At the r2SCAN+rVV10 level, the reaction C2H2(g) → C2H2* (addition to dangling bonds; one C atom bonds to each site) at an atom of a step's edge and the lower terrace's nearest (bare C and bare Si) on otherwise H-terminated 4H-SiC(0001) with bilayer steps (lateral cell area of 2.62 nm²) shows a C-C bond length of the newly formed bond in the product of 1.51 angstrom and a bond distance of the new C-Si bond in the product state of 1.88 angstrom.